Computed values

We ran r²SCAN+rVV10 on Ti-doped monoclinic HfO2 (P21/c) with 12.5% of cation sites substituted (clamped to the polar phase's (001) plane at 0% biaxial strain, in its own lowest orientation, one quasi-random Hf28Ti4O64 cell) and found that its mean Born effective charge of Ti is 5.10 e, its mean Born effective charge of Hf is 5.19 e and its mean Born effective charge of O is -2.59 e.

We ran r²SCAN+rVV10 on Ti-doped monoclinic ZrO2 (P21/c) with 6.25% of cation sites substituted (clamped to the polar phase's (001) plane at -3% biaxial strain, in its own lowest orientation, one quasi-random Zr30Ti2O64 cell) and found that its mean Born effective charge of Ti is 5.27 e, its mean Born effective charge of Zr is 5.35 e and its mean Born effective charge of O is -2.67 e.